Calculated properties

* second intermediate in the aqueous cleavage of the Si-H bond of SiH(OH)2-H by F⁻, 3 further explicit waters, etchant at 1 mol/L, associative path; at this point: with the bond broken and a new group on the center: ωB97M-V/SMD//B3LYP-D4 intrinsic atomic orbital charge on the central Si 1.70 e, intrinsic atomic orbital charge on the leaving H -0.50 e, Si-F Wiberg bond order (new bond) 0.58
* second intermediate in the aqueous cleavage of the Si-As bond of SiH2(OH)-AsH2 (a cluster model of arsenic-doped silicon) by NH2O⁻, 3 further explicit waters, etchant at 1 mol/L, associative path; at this point: with the bond broken and a new group on the center: ωB97M-V/SMD//B3LYP-D4 intrinsic atomic orbital charge on the central Si 1.37 e, intrinsic atomic orbital charge on the leaving As -0.67 e
* second intermediate in the aqueous cleavage of the Si-Si bond of SiF3-SiH2PH2 (a cluster model of phosphorus-doped silicon) by OH⁻, 3 further explicit waters, etchant at 1 mol/L, associative path; at this point: with the bond broken and a new group on the center: ωB97M-V/SMD//B3LYP-D4 intrinsic atomic orbital charge on the central Si 2.12 e, intrinsic atomic orbital charge on the leaving Si -0.22 e, Si-O Wiberg bond order (new bond) 0.90
* the second intermediate in the aqueous cleavage of the Si-Ge bond of Si(GeH3)(OH)2-GeH3 (a cluster model of SiGe) by water, 6 further explicit waters, in pure water, associative path; at this point: with the bond broken and a new group on the center: ωB97M-V/SMD//B3LYP-D4 intrinsic atomic orbital charge on the central Si 1.56 e, intrinsic atomic orbital charge on the leaving Ge -0.37 e
* second intermediate in the aqueous cleavage of the Si-H bond of Si-H at a corner of a ten-atom cage cut from silicon and capped with H, as on a (111) face (a cluster model of silicon) by water (helped by NH3), 3 further explicit waters, etchant at 1 mol/L, associative path; at this point: with the bond broken and a new group on the center: ωB97M-V/SMD//B3LYP-D4 intrinsic atomic orbital charge on the central Si 0.56 e, intrinsic atomic orbital charge on the leaving H -0.49 e, Si-O Wiberg bond order (new bond) 0.78
* second intermediate species formed when an aqueous HF2⁻ ion breaks the silicon–germanium bond of the SiGe model compound Si(GeH3)(OH)F-GeH3, 3 further explicit waters, etchant at 1 mol/L, associative path; at this point: with the bond broken and a new group on the center: ωB97M-V/SMD//B3LYP-D4 intrinsic atomic orbital charge on the central Si 1.65 e, intrinsic atomic orbital charge on the leaving Ge -0.37 e
* second intermediate in the aqueous cleavage of the Si-Sb bond of SiH2(OH)-SbH2 (a cluster model of antimony-doped silicon) by F⁻ with NH4⁺, 3 further explicit waters, etchant at 1 mol/L, its parts already together, associative path; at this point: with the bond broken and a new group on the center: ωB97M-V/SMD//B3LYP-D4 intrinsic atomic orbital charge on the central Si 1.44 e, intrinsic atomic orbital charge on the leaving Sb -0.53 e, Si-F Wiberg bond order (new bond) 0.61
* third intermediate of the water etch of SiGe, for hydrolytic cleavage of the Si-Ge bond of the cluster Si(OH)3-Ge(GeH3)3 in aqueous solution, 3 further explicit waters, in pure water, associative path; at this point: with the bond broken and a new group on the center: ωB97M-V/SMD//B3LYP-D4 intrinsic atomic orbital charge on the central Si 1.95 e, intrinsic atomic orbital charge on the leaving Ge -0.45 e